First-principles data

* tetragonal SrTiO3 in I4/mcm, Cr_Ti center, charge -1, spin 3/2, about C1 symmetry, nucleus: Ti with 6 O at 1.86 to 2.05 Å, 3.84 Å from the atom with the most spin, mean of 3 alike: DFT-HSE06 (remark: some of the distortion may be the host's own; its structure isn't quite that of the measured centre) integrated spin magnetization in the atom's Voronoi volume 0.010 electrons, l = 1 component of the spin population in the atom's PAW sphere -0.001 electrons, d-orbital spin population in the atom's PAW sphere 0.010 electrons
* monoclinic ZrO2, Au_Zr center, charge -2, spin 1/2, about C1 symmetry, nucleus: Zr with 7 O at 2.07 to 2.30 Å, 3.05 Å from the atom with the most spin: DFT-HSE06 integrated spin magnetization in the atom's Voronoi volume -0.001 electrons, s-projected spin magnetization within the atom's PAW sphere -0.001 electrons, d-orbital spin population in the atom's PAW sphere -0.001 electrons
* rutile (TiO2), Pd_Ti center, charge +1, spin 1/2, about C1 symmetry, nucleus: Ti with 6 O at 1.89 to 2.04 Å, 4.57 Å from the atom with the most spin: DD-PBE0 on HSE06 geometries (remark: a lower, rearranged state exists) integrated spin magnetization in the atom's Voronoi volume -0.001 electrons
* monoclinic HfO2 in P21/c, Sc on Hf's site next to a vacancy of O, charge +2, spin 1/2, on the O site with 3 Hf at a mean 2.08 Å, about C1 symmetry, nucleus: Sc with 6 O at 2.04 to 2.17 Å, part of the defect, 2.17 Å from the atom with the most spin: r²SCAN on HSE06 geometries integrated spin magnetization in the atom's Voronoi volume -0.011 electrons
* tetragonal rutile SnO2, Ta_Sn–Zn_Sn pair, charge 0, spin 1/2, about Cs symmetry, nucleus: Ta with 6 O at 1.86 to 2.09 Å, part of the defect, 4.92 Å from the atom with the most spin: PBEsol on HSE06 geometries integrated spin magnetization in the atom's Voronoi volume -0.001 electrons
* Si-I, Au_Si–Sb_Si pair, charge 0, spin 1, about C3v symmetry, nucleus: Si with 4 Si at 2.35 to 2.37 Å, 3.83 Å from the atom with the most spin, mean of 6 alike: r²SCAN on HSE06 geometries (remark: the ground state is unsure) integrated spin magnetization in the atom's Voronoi volume 0.039 electrons
* ordered Hf0.5Zr0.5O2 in Pc, Ga_Hf–W_Hf pair, polar orthorhombic phase, Hf and Zr in alternate (001) planes, charge -2, spin 3/2, about C1 symmetry, nucleus: Zr with 7 O at 2.04 to 2.25 Å, 3.43 Å from the atom with the most spin: DFT-HSE06 integrated spin magnetization in the atom's Voronoi volume 0.008 electrons, s-projected spin magnetization within the atom's PAW sphere 0.003 electrons, d-orbital spin population in the atom's PAW sphere 0.005 electrons
* 3C-SiC, Ag_Si center, 3C polytype, charge -2, spin 1/2, about C3v symmetry, nucleus: Si with 4 C at 1.82 to 1.90 Å, 4.97 Å from the atom with the most spin, mean of 3 alike: r²SCAN on HSE06 geometries integrated spin magnetization in the atom's Voronoi volume 0.013 electrons
* α-quartz SiO2 in P3_221, Ge_Si–Hf_Si pair, charge -1, spin 1/2, about C1 symmetry, nucleus: Si with 4 O at 1.59 to 1.63 Å, 3.08 Å from the atom with the most spin: PBEsol on HSE06 geometries (remark: a lower, rearranged state exists) integrated spin magnetization in the atom's Voronoi volume 0.005 electrons
* zinc-blende GaAs, Ir_Ga center, charge 0, spin 1, about Cs symmetry, nucleus: Ga with 4 As at 2.45 to 2.47 Å, 4.04 Å from the atom with the most spin, mean of 3 alike: DFT-HSE06 (remark: the ground state is unsure) integrated spin magnetization in the atom's Voronoi volume 0.031 electrons, s-projected spin magnetization within the atom's PAW sphere 0.009 electrons, l = 1 component of the spin population in the atom's PAW sphere 0.014 electrons, d-orbital spin population in the atom's PAW sphere 0.004 electrons
* C in Fd-3m, Ag_C center, charge -2, spin 1/2, about Cs symmetry, nucleus: C with 4 C at 1.49 to 1.56 Å, 1.49 Å from the atom with the most spin, mean of 3 alike: r²SCAN on HSE06 geometries integrated spin magnetization in the atom's Voronoi volume -0.005 electrons
* bixbyite In2O3 in Ia-3, Zr_In–V_In pair, charge -1, spin 1/2, on the In site with 6 O at a mean 2.18 Å and the In site with 6 O at a mean 2.19 Å, about C1 symmetry, nucleus: Zr with 6 O at 1.97 to 2.26 Å, part of the defect, 5.37 Å from the atom with the most spin: PBEsol on HSE06 geometries (remark: this charge is never the stable one) integrated spin magnetization in the atom's Voronoi volume 0.000 electrons